{"compound": "monoclinic Ga2Se2S", "space_group": "Cc", "method": "r²SCAN", "average Ga Bader charge [e]": 1.16, "average Se Bader charge [e]": -0.71, "average S Bader charge [e]": -0.90}
{"compound": "trigonal NpMgKCl6", "space_group": "P-31c", "method": "r2SCAN+U", "average K Bader charge [e]": 0.89, "average Mg Bader charge [e]": 1.75, "average Np Bader charge [e]": 2.12, "average Cl Bader charge [e]": -0.79}
{"compound": "Ni14RhCu", "space_group": "Amm2", "method": "r²SCAN", "average Ni Bader charge [e]": 0.02, "average Rh Bader charge [e]": -0.35, "average Cu Bader charge [e]": 0.08}
{"compound": "orthorhombic GaLiK2Sb2", "space_group": "Ibam", "method": "r2SCAN+rVV10", "average K Bader charge [e]": 0.75, "average Li Bader charge [e]": 0.87, "average Ga Bader charge [e]": 0.30, "average Sb Bader charge [e]": -1.33}
{"compound": "ε-FeSi", "method": "r²SCAN", "average Fe Bader charge [e]": -0.21, "average Si Bader charge [e]": 0.21}
{"compound": "rhombohedral Sc7CoBr12", "space_group": "R-3", "method": "r2SCAN+rVV10", "average Co Bader charge [e]": -2.75, "average Sc Bader charge [e]": 1.63, "average Br Bader charge [e]": -0.72}
{"compound": "Hf3NbMn8", "space_group": "P3m1", "method": "r²SCAN", "average Hf Bader charge [e]": 1.19, "average Nb Bader charge [e]": 0.43, "average Mn Bader charge [e]": -0.50}
{"compound": "TiV2W", "space_group": "F-43m", "method": "r²SCAN", "average Ti Bader charge [e]": 1.05, "average V Bader charge [e]": 0.41, "average W Bader charge [e]": -1.86}
{"compound": "Ag2SnF7", "space_group": "C2/c", "method": "r²SCAN", "average Ag Bader charge [e]": 1.11, "average Sn Bader charge [e]": 2.83, "average F Bader charge [e]": -0.72}
{"compound": "Ca2ZrNi9", "space_group": "R-3m", "method": "r²SCAN", "average Ca Bader charge [e]": 1.24, "average Zr Bader charge [e]": 1.72, "average Ni Bader charge [e]": -0.47}
{"compound": "rhombohedral Rh2RuSc4", "space_group": "R-3m", "method": "r²SCAN", "average Sc Bader charge [e]": 1.47, "average Ru Bader charge [e]": -1.53, "average Rh Bader charge [e]": -2.18}
{"compound": "Sr2Mg3Zn4Al", "space_group": "P-4m2", "method": "r²SCAN", "average Sr Bader charge [e]": 1.33, "average Mg Bader charge [e]": 1.27, "average Zn Bader charge [e]": -1.62, "average Al Bader charge [e]": 0.01}
{"compound": "Dy2Ti3Si4", "space_group": "P41212", "method": "r²SCAN", "average Dy Bader charge [e]": 1.42, "average Ti Bader charge [e]": 1.21, "average Si Bader charge [e]": -1.62}
{"compound": "monoclinic InKGe2O6", "space_group": "C2/c", "method": "r²SCAN", "average K Bader charge [e]": 0.85, "average In Bader charge [e]": 2.04, "average Ge Bader charge [e]": 2.49, "average O Bader charge [e]": -1.31}
{"compound": "rhombohedral RbIF6", "space_group": "R-3", "method": "r²SCAN", "average Rb Bader charge [e]": 0.94, "average I Bader charge [e]": 3.10, "average F Bader charge [e]": -0.67}
{"compound": "orthorhombic MgK2HF3", "space_group": "Immm", "method": "r²SCAN", "average K Bader charge [e]": 0.87, "average Mg Bader charge [e]": 1.75, "average H Bader charge [e]": -0.79, "average F Bader charge [e]": -0.90}
{"compound": "monoclinic PaGdBa2O6", "space_group": "C2/m", "method": "r²SCAN", "average Ba Bader charge [e]": 1.57, "average Gd Bader charge [e]": 2.13, "average Pa Bader charge [e]": 2.89, "average O Bader charge [e]": -1.36}
{"compound": "orthorhombic AlFrBr4", "space_group": "Pnma", "method": "r2SCAN+rVV10", "average Fr Bader charge [e]": 0.88, "average Al Bader charge [e]": 2.37, "average Br Bader charge [e]": -0.81}
{"compound": "monoclinic Au2Ba8S", "space_group": "C2/m", "method": "r²SCAN", "average Ba Bader charge [e]": 0.61, "average Au Bader charge [e]": -1.65, "average S Bader charge [e]": -1.59}
{"compound": "Ta2Ru3Sn2", "space_group": "R3m", "method": "r²SCAN", "average Ta Bader charge [e]": 1.33, "average Ru Bader charge [e]": -1.08, "average Sn Bader charge [e]": 0.29}
{"compound": "trigonal Ga2InCsCl8", "space_group": "P-3", "method": "r2SCAN+rVV10", "average Cs Bader charge [e]": 0.89, "average In Bader charge [e]": 0.84, "average Ga Bader charge [e]": 1.64, "average Cl Bader charge [e]": -0.63}
{"compound": "tetragonal AgRuZrSc", "space_group": "P4mm", "method": "r²SCAN", "average Sc Bader charge [e]": 1.52, "average Zr Bader charge [e]": 1.46, "average Ru Bader charge [e]": -1.81, "average Ag Bader charge [e]": -1.17}
{"compound": "monoclinic CeSrNa2Te4", "space_group": "P2/m", "method": "r2SCAN+rVV10", "average Na Bader charge [e]": 0.85, "average Sr Bader charge [e]": 1.46, "average Ce Bader charge [e]": 1.72, "average Te Bader charge [e]": -1.22}
{"compound": "monoclinic BaBiO4B", "space_group": "C2/m", "method": "r²SCAN", "average Ba Bader charge [e]": 1.66, "average Bi Bader charge [e]": 1.78, "average B Bader charge [e]": 2.39, "average O Bader charge [e]": -1.46}